Calculated properties

Formula & Space group & Functional & max. atomic moment [μ_B] & μ$_{0M}$ [T] & Unsigned degree of spin polarisation at E$_F$ [%] & Energy of the lowest non-ferromagnetic order relative to the ferromagnetic state [meV per magnetic atom] \\
\hline
Ba$_2$MnCu$_3$Sb$_4$ & P$\bar{4}$m2, No. 115 & DFT-PBE & 3.63 & 0.17 & 19 & 0.9 \\